First-principles data

Within rev-vdW-DF2, AlH3(N(CH3)3) adsorbed on Mo(110) (remark: some starts fell apart, so it may be short-lived) is found to have a nearest-neighbour Al_ads–Mo_surf distance of 2.59 Å, a nearest-neighbour H_ads–Mo_surf distance of 1.85 Å, a d_Al–N of the adsorbed species of 2.01 Å, a d_C–N of the adsorbed species of 1.49 Å and a longest Al-H bond length in the adsorbate of 1.80 Å.